{"compound": "CaGa2O4", "space_group": "P2_1, No. 4", "method": "GGA-PBEsol", "lowest q = 0 optical phonon frequency ν_opt (minus sign if imaginary) [cm-1]": 68.52, "mean clamped-ion dielectric constant": 3.502, "polarization-averaged long-wavelength refractive index": 1.871, "lab value": "CaGa2O4 (phase not stated): refractive index 1.778 (at 589 nm, greatest principal value)"}
{"compound": "L12 NbRu3", "space_group": "Pm-3m, No. 221", "method": "HSE", "lowest q = 0 optical phonon frequency ν_opt (minus sign if imaginary) [cm-1]": 130.9}
{"compound": "BaSr2S3", "space_group": "Immm, No. 71", "method": "PET-OMat-S (machine-learned potential)", "lowest q = 0 optical phonon frequency ν_opt (minus sign if imaginary) [cm-1]": 82.06}
{"compound": "LiTaIrAl", "space_group": "F-43m, No. 216", "system": "(001) in-plane biaxial strain of +4.5%", "method": "r²SCAN", "lowest q = 0 optical phonon frequency ν_opt (minus sign if imaginary) [cm-1]": 144.1}
{"compound": "Cs4AuHCl2", "space_group": "P2/m, No. 10", "system": "uniaxial [010] strain of +1.5%, laterally clamped", "method": "HSE", "lowest q = 0 optical phonon frequency ν_opt (minus sign if imaginary) [cm-1]": 24.10}
{"compound": "TaV4W", "space_group": "F-43m, No. 216", "method": "GGA-PBEsol", "lowest q = 0 optical phonon frequency ν_opt (minus sign if imaginary) [cm-1]": 159.9, "total EPC strength λ": 0.136, "electronic MFP λ_e (T = 300 K) [nm]": 18.13}
{"compound": "Sc2SeTe2", "space_group": "R-3m", "method": "rVV10", "lowest q = 0 optical phonon frequency ν_opt (minus sign if imaginary) [cm-1]": 51.28}
{"compound": "K3PSe3S", "space_group": "Cm, No. 8", "method": "GGA-PBEsol", "lowest q = 0 optical phonon frequency ν_opt (minus sign if imaginary) [cm-1]": 48.23, "mean clamped-ion dielectric constant": 4.257, "polarization-averaged long-wavelength refractive index": 2.063}